Calculated properties

At the DFT (r2SCAN) level, InAlP2 [P-4m2] (at 600 K) shows a median mean free path Λ of thermal energy carriers of 120 nm, a v_median of heat-carrying phonons of 3.1 km/s and a median lifetime of heat-carrying phonons of 36 ps.